First-principles data

## Mn3MoTi2, (110)-cut slab, about 8 Å thick, with Fe for the outermost Mn
r²SCAN results
remark: doubtful
D(E) averaged from about 0.2 eV below to about 0.2 eV above E_F: 0.677 states/eV per atom
degree of spin polarisation around E_F: -29.97 %
largest on-site spin moment: 2.361 μB

## Ru3Ir2Co in P-3m1, (10-10) surface, 9.2 Å film
r²SCAN results
D(E) averaged from about 0.2 eV below to about 0.2 eV above E_F: 1.142 states/eV per atom
degree of spin polarisation around E_F: -5.18 %
largest on-site spin moment: 1.991 μB

## PtCa2P in Amm2, orthorhombic
LDA results
D(E) averaged from about 0.2 eV below to about 0.2 eV above E_F: 0.600 states/eV per atom
⟨v_F⟩: 2.871 10⁵ m/s

## Cu2MgBa in R-3m, rhombohedral
r²SCAN results
D(E) averaged from about 0.2 eV below to about 0.2 eV above E_F: 0.550 states/eV per atom
⟨v_F⟩: 5.604 10⁵ m/s

## Cu2Sb3 in R-3c, rhombohedral, (10-10)-oriented surface, 8.1 Å film
HISS results
D(E) averaged from about 0.2 eV below to about 0.2 eV above E_F: 0.323 states/eV per atom

## AlGaZn2Ca in Imm2, orthorhombic, (100)-oriented surface, 8.1 Å film
r²SCAN results
remark: doubtful
D(E) averaged from about 0.2 eV below to about 0.2 eV above E_F: 0.357 states/eV per atom

## Al2ScSi2 in P-3m1, trigonal
HSE06 results
D(E) averaged from about 0.2 eV below to about 0.2 eV above E_F: 0.291 states/eV per atom

## Sr2Mg6Zn3 in P-62m, (10-10) surface, 22.1 Å film
GGA-PBEsol results
remark: doubtful
D(E) averaged from about 0.2 eV below to about 0.2 eV above E_F: 0.622 states/eV per atom

## Ir2Nb in I41/amd, tetragonal, (001)-oriented surface, 12.0 Å film
r²SCAN results
D(E) averaged from about 0.2 eV below to about 0.2 eV above E_F: 0.681 states/eV per atom

## PtV2 in Fmmm, orthorhombic, (001)-oriented surface, 5.9 Å film
optB88-vdW results
D(E) averaged from about 0.2 eV below to about 0.2 eV above E_F: 1.502 states/eV per atom

## TaSiP in P4/nmm, tetragonal, (100)-oriented surface, 8.5 Å film
GGA-PBEsol results
D(E) averaged from about 0.2 eV below to about 0.2 eV above E_F: 0.442 states/eV per atom

## Zn4AgNi in C2/m, monoclinic, (100)-oriented surface, 4.3 Å film
r2SCAN+rVV10 results
D(E) averaged from about 0.2 eV below to about 0.2 eV above E_F: 0.516 states/eV per atom

## MgLa2Al in P4/mmm, (110) surface, 5.3 Å film
r2SCAN+D3(BJ)-ATM results
D(E) averaged from about 0.2 eV below to about 0.2 eV above E_F: 0.880 states/eV per atom

## Sn6V6Hf in P6/mmm, hexagonal, (10-11)-oriented surface, 12.4 Å film
HSE06 results
D(E) averaged from about 0.2 eV below to about 0.2 eV above E_F: 0.336 states/eV per atom

## Co2Ir2Ru in P-3m1, trigonal, (10-10)-oriented surface, 9.2 Å film
mBEEF results
D(E) averaged from about 0.2 eV below to about 0.2 eV above E_F: 1.015 states/eV per atom
degree of spin polarisation around E_F: -15.04 %
largest on-site spin moment: 2.055 μB

## Cr2W, (001)-cut slab, about 13 Å thick, with Mo for the outermost Cr
WC results
D(E) averaged from about 0.2 eV below to about 0.2 eV above E_F: 0.763 states/eV per atom